Simulation summary

Within r²SCAN, Sr2Pt3AlGe4 in #115 is found to have an interband ε2 (0.5 eV) of 74, an interband ε2 (0.75 eV) of 37, an interband ε2 (1 eV) of 25, an interband ε2 (1.25 eV) of 18, an interband ε2 (1.5 eV) of 18 and an interband ε2 (2 eV) of 11.
NbCr2B4 in #71 was studied in r²SCAN, where its interband ε2 (3 eV) equals 14 and its interband ε2 (5 eV) equals 12.
Within r²SCAN, Pd2Bi in #139 is found to have an interband ε2 (0.5 eV) of 23, an interband ε2 (0.75 eV) of 21, an interband ε2 (1 eV) of 17, an interband ε2 (1.25 eV) of 19, an interband ε2 (1.5 eV) of 17 and an interband ε2 (2 eV) of 15.
Zr2CrPd in #123 was studied in r²SCAN, where its interband ε2 (0.5 eV) equals 42, its interband ε2 (0.75 eV) equals 29, its interband ε2 (1 eV) equals 38, its interband ε2 (1.25 eV) equals 31, its interband ε2 (1.5 eV) equals 26 and its interband ε2 (2 eV) equals 22.
UMn4Al8 in #139 was studied in r²SCAN, where its interband ε2 (3 eV) equals 15 and its interband ε2 (5 eV) equals 11.
Within r²SCAN, MgPt6Bi in #123 is found to have an interband ε2 (3 eV) of 21 and an interband ε2 (5 eV) of 6.6.
Within r²SCAN, ScZrNiCu in #216 is found to have an interband ε2 (3 eV) of 9.2 and an interband ε2 (5 eV) of 8.4.
SrYSi3 in #63 was studied in r²SCAN, where its interband ε2 (0.5 eV) equals 57, its interband ε2 (0.75 eV) equals 37, its interband ε2 (1 eV) equals 34, its interband ε2 (1.25 eV) equals 31, its interband ε2 (1.5 eV) equals 21 and its interband ε2 (2 eV) equals 13.
Sr2SnSi2 in Cmmm was studied in r²SCAN, where its interband ε2 (0.5 eV) equals 25, its interband ε2 (0.75 eV) equals 22, its interband ε2 (1 eV) equals 17, its interband ε2 (1.25 eV) equals 22, its interband ε2 (1.5 eV) equals 18 and its interband ε2 (2 eV) equals 13.
MoNi2Rh in #119 was studied in r²SCAN, where its interband ε2 (3 eV) equals 30 and its interband ε2 (5 eV) equals 7.4.
Within r²SCAN, Y2Au4Al3 in #64 is found to have an interband ε2 (3 eV) of 9.9 and an interband ε2 (5 eV) of 7.5.
YMg2Au2Ga2 in R-3m was studied in r²SCAN, where its interband ε2 (0.5 eV) equals 70, its interband ε2 (0.75 eV) equals 37, its interband ε2 (1 eV) equals 24, its interband ε2 (1.25 eV) equals 16, its interband ε2 (1.5 eV) equals 9.0 and its interband ε2 (2 eV) equals 8.1.
SrAu3Sb in #63 was studied in r2SCAN+rVV10, where its interband ε2 (0.5 eV) equals 51, its interband ε2 (0.75 eV) equals 64, its interband ε2 (1 eV) equals 45, its interband ε2 (1.25 eV) equals 40, its interband ε2 (1.5 eV) equals 26 and its interband ε2 (2 eV) equals 14.
Within r²SCAN, Li2Ba2Cd in #71 is found to have an interband ε2 (0.5 eV) of 44, an interband ε2 (0.75 eV) of 38, an interband ε2 (1 eV) of 24, an interband ε2 (1.25 eV) of 22, an interband ε2 (1.5 eV) of 18 and an interband ε2 (2 eV) of 11.
Within r²SCAN, Mg2Ir2Ge in P4/mbm is found to have an interband ε2 (3 eV) of 12 and an interband ε2 (5 eV) of 9.4.
Zr2Pd2Zn3 in C2/m was studied in r²SCAN, where its interband ε2 (0.5 eV) equals 60, its interband ε2 (0.75 eV) equals 52, its interband ε2 (1 eV) equals 40, its interband ε2 (1.25 eV) equals 33, its interband ε2 (1.5 eV) equals 27 and its interband ε2 (2 eV) equals 17.